{"compound": "YSc2N3", "space_group": "C2/m", "system": "C2/m order with 50% unlike pairs", "method": "PET-OMAD-S+D3(BJ) (machine-learned potential)", "modulus of rigidity (Hill average) [GPa]": 149.1, "isotropic Young's modulus in the Voigt–Reuss–Hill (VRH) scheme [GPa]": 356.0}
{"compound": "BaHf2W2S6", "space_group": "P4/mmm", "method": "PET-OMAD-S (machine-learned potential)", "modulus of rigidity (Hill average) [GPa]": 47.93, "isotropic Young's modulus in the Voigt–Reuss–Hill (VRH) scheme [GPa]": 124.0, "single-crystal elastic constant C11 [GPa]": 273.7, "single-crystal elastic constant C12 [GPa]": 34.35, "single-crystal elastic constant C13 [GPa]": 51.83, "single-crystal elastic constant C33 [GPa]": 125.9}